Simulation summary

formula, case, method, remark, mean d(M–F_2c) at the surface [Å], mean Bader charge of 2-coordinate fluorine at the surface [e], mean d(M–O_2c) at the surface [Å], mean Bader charge of 2-coordinate oxygen at the surface [e], mean d(M–O_3c) at the surface [Å], mean Bader charge of 3-coordinate oxygen at the surface [e]
"substrate-free HfO2 film 6 cation layers thick, cut parallel to the (010) plane of the antipolar Pbca crystal", "both surfaces with 2 × (2 F in place of one O) per 50 Å² cell each, indexed to a 10.0 Å × 5.2 Å × 5.0 Å cell", r²SCAN+rVV10, not checked against measurements, 2.13, -0.74, 1.95, -1.22, 2.10, -1.33